Simulation summary

At the TASK on r2SCAN geometries level, Be-doped AlAs (F-43m, 6.25% of Al sites substituted, 1.4×10²¹ cm⁻³) (periodically repeated neutral dopants, lattice constants fixed at the undoped r2SCAN values, no SOC) (remark: not checked against measurements) shows a number of mobile holes per impurity atom of 1. According to TASK on r2SCAN geometries, Cd-doped SiGe (F-43m, 7.3×10²⁰ cm⁻³, 3.12% of Ge sites substituted) (periodically doped ordered alloy, neutral impurities, r2SCAN cell parameters from before doping, excluding SOC) (remark: not checked against measurements; one dopant per cell can't show mixed charge states) has a number of mobile holes per impurity atom of 2. According to TASK on r2SCAN geometries, SiGe (F-43m) with V on 3.12% of the Si sites (7.3×10²⁰ cm⁻³) (ordered alloy, periodic array of neutral dopants, at the undoped r2SCAN lattice, no spin-orbit coupling) (remark: not checked against measurements) has a number of mobile holes per impurity atom of 1. At the TASK on r2SCAN geometries level, silicon (space group Fd-3m) with a substitutional beryllium concentration of 1.5×10²¹ atoms/cm³ (3.12 at.%) (periodically repeated neutral dopants, lattice constants fixed at the undoped r2SCAN values, no SOC) (remark: not checked against measurements) shows a number of mobile holes per impurity atom of 2. At the r2SCAN on r2SCAN+rVV10 geometries level, the 2H polytype of MoS2 (P63/mmc) with titanium replacing 12.5% of the molybdenum (2.3×10²¹ dopant atoms per cm³) (layered crystal in bulk form, neutral dopant superlattice, r2SCAN+rVV10 cell parameters of the undoped host, SOC excluded) (remark: not checked against measurements; one dopant per cell can't show mixed charge states) shows a number of mobile holes per impurity atom of 2. According to r2SCAN on r2SCAN+rVV10 geometries, MoSe2 (2H polytype, P63/mmc) containing 6.7×10²⁰ Zr atoms per cm³ on 4.17% of its Mo lattice sites (layered crystal in bulk form, neutral dopant superlattice, r2SCAN+rVV10 cell parameters of the undoped host, SOC excluded) (remark: not checked against measurements; one dopant per cell can't show mixed charge states) has a number of mobile holes per impurity atom of 2. At the HSE06 on r2SCAN geometries level, Ca-doped GaAs (F-43m, 6.9×10²⁰ cm⁻³, 3.12% of Ga sites substituted) (periodically repeated neutral dopants, lattice constants fixed at the undoped r2SCAN values, no SOC) (remark: not checked against measurements) shows a number of mobile holes per impurity atom of 1 and a calculated Eg (undoped host) of 1.304 eV. At the HSE06 on r2SCAN geometries level, Cd-doped Si3Ge (P-4m2, 2.08% of Si sites substituted, 7.5×10²⁰ cm⁻³) (ordered alloy, periodic neutral dopants, site beside 2 Si and 2 Ge, undoped r2SCAN lattice, site symmetry mm2, no SOC) (remark: not checked against measurements; another form is close in energy, and other methods may prefer it; one dopant per cell can't show mixed charge states) shows a number of mobile holes per impurity atom of 2. According to TASK on r2SCAN geometries, Ge (Fd-3m) with Zn on 1.56% of the Ge sites (6.8×10²⁰ cm⁻³) (periodic array of neutral dopants, at the undoped r2SCAN lattice, no spin-orbit coupling, conduction band edge taken at L) (remark: not checked against measurements) has a number of mobile holes per impurity atom of 2. At the TASK on r2SCAN geometries level, SiGe (F-43m) with Zn on 6.25% of the Ge sites (1.5×10²¹ cm⁻³) (ordered alloy, periodic array of neutral dopants, at the undoped r2SCAN lattice, no spin-orbit coupling) (remark: not checked against measurements) shows a number of mobile holes per impurity atom of 2. According to TASK on r2SCAN geometries, Cd-doped InSb (F-43m, 2.3×10²⁰ cm⁻³, 1.56% of In sites substituted) (periodically repeated neutral impurity, at the pure host's r2SCAN+rVV10 lattice constants, SOC not included) (remark: not checked against measurements) has a number of mobile holes per impurity atom of 1. According to r2SCAN, Tl-doped SiGe (F-43m, 3.7×10²⁰ cm⁻³, 1.56% of Si sites substituted) (periodically doped ordered alloy, neutral impurities, r2SCAN cell parameters from before doping, excluding SOC) (remark: not checked against measurements) has a number of mobile holes per impurity atom of 1.